Computed values

Task: estimate the r²SCAN result for BaVO3 [Pm-3m].
Answer: reflectance R at λ = 589 nm 17.59 %, optical constant n at 589 nm 2.440, imaginary part of the refractive index at 589 nm 0.100, optical constant n at 193 nm 1.886 and imaginary part of the refractive index at 193 nm 0.940

Q: What does r²SCAN give for AuGeSb [F-43m] (+3% strain along the [110] axis, no transverse cell relaxation)?
A: The reflectance R at λ = 589 nm is 66.73 %, the optical constant n at 589 nm is 2.860, the imaginary part of the refractive index at 589 nm is 4.414, the optical constant n at 193 nm is 0.890 and the imaginary part of the refractive index at 193 nm is 2.213.

Task: estimate the PBEsol result for AuGa2PSe2 [I-4m2] (on the lattice of AgGa2PSe2).
Answer: reflectance R at λ = 589 nm 33.02 %, optical constant n at 589 nm 3.494, imaginary part of the refractive index at 589 nm 0.820, optical constant n at 193 nm 1.830 and imaginary part of the refractive index at 193 nm 2.613

Task: estimate the TM result for B11 TiAu [P4/nmm].
Answer: reflectance R at λ = 589 nm 58.23 %, optical constant n at 589 nm 3.623, imaginary part of the refractive index at 589 nm 3.650, optical constant n at 193 nm 1.200 and imaginary part of the refractive index at 193 nm 2.195